Simulation summary

HSEsol+SOC predicts that the (100) face of Sr2SnSb2 (P4/mbm) (4.1 Å thick) has a D(E) averaged from about 0.2 eV below to about 0.2 eV above E_F of 0.948 states/eV per atom.
MACE-MPA-0+D3(BJ) (machine-learned potential) gives the (110) face of Zr2N2O (C2/m) (11.7 Å thick) a surface energy σ of 2.1 J m⁻².
PBEsol gives Sc on the Mo site in BaMoO3 (P63/mmc) (substitution level 1/8) a substitution energy of -3.9 eV.
LDA predicts that Zn on the Se site (site 2 of 2) in gamma-GaSe (substitution level 1/14) (remark: doubtful: it includes the strain energy of another functional's geometry) has a substitution energy of 3.5 eV.